| compound | case | functional | remark | activation energy E<sub>a</sub> (reference: reactants adsorbed separately) [eV] |
|---|---|---|---|---|
| the reaction CH3C(CH)CH2* + O* → CH2C(CH)CH2* + OH* on Ru(10-15) | - | rev-vdW-DF2 | this method missed its lab check | 1.47 |
| reaction Mo(acac)2* + O* → Mo(acac)* + CH3C(O)2CHC(CH3)O* on Mo(321) | acac: acetylacetonate | rev-vdW-DF2 | this method missed its lab check; a much lower path may exist; only an estimate, as no saddle converged | 2.46 |